DFT results

Task: estimate the DFT-r2SCAN result for InVO4 in Cmcm (+2% isotropic strain within the (001) plane).
Answer: CBM effective mass 2.27 m₀

Q: What does HLE17 give for Cs2HfBr5I in I4mm (+1% isotropic strain within the (110) plane) (remark: doubtful)?
A: The CBM effective mass is 2.72 m₀.

Task: estimate the rev-vdW-DF2 result for SbOI3 in C2/m.
Answer: electronic density of states near the Fermi level (within about 0.2 eV) 0.526 states/eV per atom

Task: estimate the GW (G0W0@r²SCAN) result for C2I4O2Pt2 in C2/c (at 1 GPa).
Answer: calculated E_gap 3.06 eV

Task: estimate the HSE06+BSE result for BaLaFeTiO6 in I-4 (remark: not the ground state; doubtful).
Answer: Eb (lowest direct exciton) 0.374 eV

Task: estimate the DFT-r2SCAN result for Au2ScAsSe4 in I-4.
Answer: calculated E_gap 0.81 eV

Task: estimate the DFT-PBEsol result for Nb5In3 in Cmmm (using the Hf5In3 cell parameters).
Answer: electronic density of states near the Fermi level (within about 0.2 eV) 0.900 states/eV per atom

Task: estimate the DFT-r2SCAN result for AgBC4PN3 in R3m (-2.4% uniaxial strain along [11-20]).
Answer: ΔE vs. the undeformed cell 0.472 meV per atom and tension-positive uniaxial stress -0.217 GPa